Calculated properties

Task: estimate the DFT-r2SCAN result for a neutral Hf-on-S antisite defect (HfS) (next to 3 Hf and 3 Sc) in C₂HfS₂Sc₃ (P3m1, #156) (32-atom simulation cell).
Answer: average DOS within approximately ±0.4 eV of the Fermi level 0.280 states/eV per atom

Task: estimate the HISS result for Cd substituting for Mg (CdMg) in B₂Mg₂Rh₅Zn (P4/mbm, #127) (1 in every 8 substituted).
Answer: average DOS within approximately ±0.4 eV of the Fermi level 0.241 states/eV per atom

Task: estimate the DFT-PBEsol result for B2 InRh.
Answer: average DOS within approximately ±0.4 eV of the Fermi level 0.505 states/eV per atom

Task: estimate the DFT-HSE06 result for Hf8FeCoZn2 (I4/mmm).
Answer: average DOS within approximately ±0.4 eV of the Fermi level 0.538 states/eV per atom, electron spin polarization in an energy window around EF -10.43 % and largest local spin magnetic moment μ_spin 1.823 μB

Task: estimate the MS1 result for Ga substituting for Si in YMn2Si2 (I4/mmm) (10% Ga).
Answer: average DOS within approximately ±0.4 eV of the Fermi level 0.501 states/eV per atom, electron spin polarization in an energy window around EF -30.72 %, total spin moment ms of the cell 20.56 μB and largest local spin magnetic moment μ_spin 2.334 μB

Task: estimate the DFT-PBEsol result for As substituting for Ge (AsGe) in BaGePd₃ (Imma, #74) (1 in every 6 substituted).
Answer: average DOS within approximately ±0.4 eV of the Fermi level 0.411 states/eV per atom

Task: estimate the DFT-HSE06 result for a neutral Al monovacancy (VAl) in Al₄Au₄Ba₃ (I-42m, #121) (33-atom simulation cell).
Answer: average DOS within approximately ±0.4 eV of the Fermi level 0.505 states/eV per atom

Q: What does GAM give for Zr substituting for W (12-fold site) in W (Pm-3n) (1 in 32)?
A: The average DOS within approximately ±0.4 eV of the Fermi level is 0.468 states/eV per atom.

Task: estimate the BEEF-vdW result for S₈SeTeY₈ (P-1, #2).
Answer: average DOS within approximately ±0.4 eV of the Fermi level 0.379 states/eV per atom

Q: What does DFT-PBEsol give for a neutral Li interstitial (Liᵢ) in InIrO₈Sc₂ (Cmmm, #65) (24-atom simulation cell)?
A: The average DOS within approximately ±0.4 eV of the Fermi level is 0.438 states/eV per atom.

Q: What does rev-vdW-DF2 give for Ti substituting for Ta (site 2 of 4) in Ta7Mo (P2/m) (1 in 28)?
A: The average DOS within approximately ±0.4 eV of the Fermi level is 1.241 states/eV per atom.

Q: What does DFT-HSE06 give for Co₂Si₂Zr (I4/mmm, #139)?
A: The average DOS within approximately ±0.4 eV of the Fermi level is 0.296 states/eV per atom.

Task: estimate the HSEsol result for Ir₃SSeTe₄ (Cm, #8).
Answer: average DOS within approximately ±0.4 eV of the Fermi level 0.147 states/eV per atom

Q: What does DFT-PBEsol give for Co substituting for Fe (CoFe) (site 4 of 6) in Fe₆MnNi₄Pt₃ (P4mm, #99) (16.7% Co doping)?
A: The average DOS within approximately ±0.4 eV of the Fermi level is 0.956 states/eV per atom, the electron spin polarization in an energy window around EF is -40.18 %, the total spin moment ms of the cell is 22.36 μB and the largest local spin magnetic moment μ_spin is 3.218 μB.

Q: What does DFT-PBEsol give for a neutral Pb monovacancy (VPb) in O₂PbZr₂ (I4/mmm, #139) (25-atom simulation cell)?
A: The average DOS within approximately ±0.4 eV of the Fermi level is 0.490 states/eV per atom.

Task: estimate the HISS result for La2BiO2 (I4/mmm).
Answer: average DOS within approximately ±0.4 eV of the Fermi level 0.141 states/eV per atom

Q: What does DFT-PBEsol give for Ga substituting for Bi (GaBi) in BiO₂Y₂ (I4/mmm, #139) (1 in every 5 substituted)?
A: The average DOS within approximately ±0.4 eV of the Fermi level is 0.244 states/eV per atom.

Q: What does mBEEF give for a neutral Co-on-Al antisite defect (CoAl) (site 1 of 3) in Al₅Co₄Nb (P4/mmm, #123) (40-atom simulation cell)?
A: The average DOS within approximately ±0.4 eV of the Fermi level is 0.410 states/eV per atom, the electron spin polarization in an energy window around EF is 30.90 %, the total spin moment ms of the cell is 9.287 μB and the largest local spin magnetic moment μ_spin is 2.120 μB.

Task: estimate the DFT (LDA) result for Se substituting for Br (SeBr) in palladium dibromide (PdBr₂) (P4₂/mnm, #136) (6.25% Se doping).
Answer: average DOS within approximately ±0.4 eV of the Fermi level 0.537 states/eV per atom

Task: estimate the DFT-PBEsol result for As substituting for Sn (AsSn) in CaGaIrSn (Cmc2₁, #36) (1 in every 8 substituted).
Answer: average DOS within approximately ±0.4 eV of the Fermi level 0.442 states/eV per atom

Task: estimate the DFT-HSE06 result for CuIn₂MnS₄ (I-42m, #121).
Answer: average DOS within approximately ±0.4 eV of the Fermi level 0.289 states/eV per atom, electron spin polarization in an energy window around EF -23.46 % and largest local spin magnetic moment μ_spin 4.470 μB

Q: What does AM05 give for a neutral O interstitial (Oᵢ) in As₄AuLa₂Pd₃ (P-4m2, #115) (30-atom simulation cell)?
A: The average DOS within approximately ±0.4 eV of the Fermi level is 0.343 states/eV per atom.

Task: estimate the DFT-PBEsol result for AuY₃Zn₂ (P-3m1, #164).
Answer: average DOS within approximately ±0.4 eV of the Fermi level 0.823 states/eV per atom

Task: estimate the DFT-r2SCAN result for a neutral Sc monovacancy (VSc) (site 1 of 3) in PSc₃Te (P-1, #2) (30-atom simulation cell).
Answer: average DOS within approximately ±0.4 eV of the Fermi level 0.709 states/eV per atom

Task: estimate the vdW-DF2 result for a neutral O interstitial (Oᵢ) in AgBi₄Pd₃Sr₂ (P-4m2, #115) (30-atom simulation cell).
Answer: average DOS within approximately ±0.4 eV of the Fermi level 0.431 states/eV per atom

Q: What does DFT-r2SCAN give for Zn substituting for Pd (ZnPd) (site 4 of 4) in InNb₂Pd₉ (P4/mmm, #123) (1 in every 18 substituted)?
A: The average DOS within approximately ±0.4 eV of the Fermi level is 0.748 states/eV per atom.

Q: What does DFT-PBEsol give for CSi₅ (P-4m2, #115)?
A: The average DOS within approximately ±0.4 eV of the Fermi level is 0.071 states/eV per atom.

Q: What does OFR2 give for N substituting for O (NO) in Li₈NbO₆ (R-3, #148) (8.33% N doping)?
A: The average DOS within approximately ±0.4 eV of the Fermi level is 0.282 states/eV per atom.

Q: What does r2SCAN+rVV10 give for Sb substituting for Ge (SbGe) in AlFe₂Ge (Fm-3m, #225) (1 in every 8 substituted)?
A: The average DOS within approximately ±0.4 eV of the Fermi level is 0.743 states/eV per atom, the electron spin polarization in an energy window around EF is -12.13 % and the largest local spin magnetic moment μ_spin is 0.119 μB.

Q: What does DFT-PBEsol give for In substituting for Mg (site 2 of 2) in SrMg2Pt (R3m) (6.25% In)?
A: The average DOS within approximately ±0.4 eV of the Fermi level is 0.548 states/eV per atom.

Q: What does HSEsol give for Au substituting for Cu (AuCu) in L12 Cu₃Pd (3.7% Au doping)?
A: The average DOS within approximately ±0.4 eV of the Fermi level is 0.238 states/eV per atom.

Q: What does SOGGA give for Ba substituting for Sr in Sr2Pd6BSi (R-3m) (1 in 8)?
A: The average DOS within approximately ±0.4 eV of the Fermi level is 0.391 states/eV per atom.